When the initial uptake of tetraisopropoxohafnium with no inhibitor on clean Cu(111) vs. SiOCH modelled as methylated a-SiO$_2$ with 2.8 Si-CH$_3$/nm² and 1.4 OH/nm² (P$_{prec}$ = 10 Pa) is calculated with transition-state theory on r2SCAN+rVV10 (no better than guessing on published processes) (remark: this method missed its lab check on sticking probabilities; first steps on ideal surfaces, not a film's selectivity; one patch of a glass that a learned potential made; the slab may have a lower form; this approach missed its lab check on selectivity; uptake on Cu(111) may be too high), the log10 of the relative uptake rate on Cu(111) versus SiOCH at 350 °C is 0.1.